Calculated properties

## B-niobia (No. 15), substitutional La on the Nb site, 1 in 8
LDA results
net spin moment of the cell: 2 μB
largest spin moment on one atom: 0.866 μB

## Zr4SnC2Se (P-6m2), (11-20) surface, 6.8 Å film
HSE06 results
calculated band gap: 0.00 eV

## Au1 Ga1, (10-10)-oriented film, about 10 Å thick, with Si for the outermost Ga
r2SCAN results
calculated band gap: 0.00 eV

## Ge2 Se6 Sn1 (No. 15)
HSE06 results
volume: 29.7 Å³ per atom

## Cr1 Cs2 F6 (No. 225), (110) face, 6.3 Å film
SevenNet-l3i5 (machine-learned potential) results
surface energy: 0.15 J/m²

## FeSi (Pm-3m), (110) surface, 13.5 Å film
rMS-RPBEl results
remark: doubtful: it includes the strain energy of another functional's geometry
surface energy: 1.96 J/m²

## Al1 Se8 W4 (No. 216), (001) face, 15.2 Å film
r2SCAN+D3(BJ)+SOC results
density of states within about 0.2 eV of the Fermi level: 0.377 states/eV per atom

## Al5 Ga1 P6 Si6 (No. 8)
PBEsol results
hole mass (harmonic mean over directions): 0.307 m_e
shear modulus (Hill average): 50.04 GPa
Young's modulus (Hill average): 126.0 GPa
highest zone-centre vibration of the computed cell: 494.6 cm⁻¹
energy of mixing from AlSiP and GaSiP in the R3m structure: -2.128 meV/atom
Poisson's ratio (Hill average): 0.259